First-principles data

compound  case  method  remark  activation energy [eV]  reverse activation energy from the adsorbed products [eV]  effective energy barrier including the desorption step (largest climb from any state to any later state) [eV]
amorphous SiO2 surface with an OH density of 4.1 nm⁻²  reaction O-H* + O-HfCl3* → (O)2HfCl2* + HCl (later ligand exchange; following O-H* + HfCl4 → O-HfCl3* + HCl; the grafted Hf is bonded to one O and one OH of the surface), surface supercell of 1.45 nm²  rev-vdW-DF2//r2SCAN+rVV10  r2SCAN+rVV10 missed its lab check on barriers; a higher saddle may lie on the way; one patch of a glass that a learned potential made  0.47  0.08  0.68